## reaction Mo((CH3)3CN)2(N(CH3)2)(NH2)* + H* → Mo((CH3)3CN)2(NH2)* + HN(CH3)2* on Mo/N-terminated β-Mo2N(001)
rev-vdW-DF2 results
remark: this method missed its lab check; the program warned about an electronic state; the saddle is only one stage's, and another may be higher; DFT didn't follow the whole path
activation energy relative to the separately adsorbed reactants: 1.65 eV

## surface step Al(CH3)2* + CoCl2* → Al(CH3)2Cl* + CoCl* on the Al/Co-terminated (110) face of CoAl
r2SCAN+rVV10//rev-vdW-DF2 results
remark: the same calculation in rev-vdW-DF2 missed its lab check; the energy of spin polarization is rev-vdW-DF2's; the saddle has no imaginary mode on a rigid slab; close to its periodic image, so may depend on the cell's size; may be too high, as its change with spin is borrowed; a lower path, on which other bonds change too, may exist; the barrier may be too low, as DFT didn't follow the whole path; the slab's lower magnetic state isn't used
activation energy relative to the separately adsorbed reactants: 0.55 eV

## the reaction CCHCHCHCHO* + O* → CCHCHCHCO* + OH* on Ni(111)
r2SCAN+rVV10//rev-vdW-DF2 results
remark: the same calculation in rev-vdW-DF2 missed its lab check
activation energy relative to the separately adsorbed reactants: 1.36 eV

## the reaction CH3OH* + Cl* → CH3O* + HCl* on Rh(211)
rev-vdW-DF2 results
remark: this method missed its lab check; freeing the products takes more than this barrier; only an estimate, as no saddle converged; a reactant or product has no intact minimum
activation energy relative to the separately adsorbed reactants: 1.30 eV